{"compound": "CaHo2Zn3", "space_group": "P4/mmm", "system": "(102) surface", "method": "r2SCAN", "vacuum work function [eV]": 3.34}
{"compound": "Hf₃N(0001) surface", "space_group": "P6₃22", "method": "r2SCAN", "vacuum work function [eV]": 4.50}
{"compound": "TiP-type zirconium monoarsenide(101̄0) surface", "method": "r2SCAN", "vacuum work function [eV]": 4.07}
{"compound": "Ag₁₂Al₅Sr₂(101̄1) surface", "space_group": "R3̄m", "method": "r2SCAN", "vacuum work function [eV]": 3.63}